Crystal & Symmetry & Functional & Remark & m_e* [m₀] \\
\hline
Cd3WN4 (cadmium tungsten nitride) & I-42m, tetragonal & PBEsol & - & 0.69 \\
AgMn2GaTe4 (silver manganese gallium telluride) & I-42m, tetragonal & HISS & doubtful & 0.60 \\
InAl2B2N5 & Imm2, orthorhombic & SCAN & doubtful & 0.47 \\
Li2AgPSe4 & I-42m & EV93 & doubtful & 0.58 \\
CsYIn2I4Br2 & P1, triclinic & PBEsol & - & 1.66 \\
MgBePb2P4 (magnesium beryllium lead phosphide) & I-4, tetragonal & PBEsol & doubtful: the gap is so narrow that the bands may be inverted & 0.21 \\
Li4AuNI2 & Immm, orthorhombic & r²SCAN & - & 0.25 \\
Ba3Sc3Ge2SbO14 & P321, trigonal & r²SCAN & - & 0.66 \\
ZnCd2HgS3Se & Pm, monoclinic & LDA & - & 0.05 \\
Al3BSb3As & Amm2, orthorhombic & r²SCAN & - & 0.15 \\
Cs2NaScH6 (cesium sodium scandium hydride) & Fm-3m, cubic & MS-PBEl & - & 1.02 \\
CaAgGaSe2S & P1, triclinic & SOGGA11 & - & 0.25 \\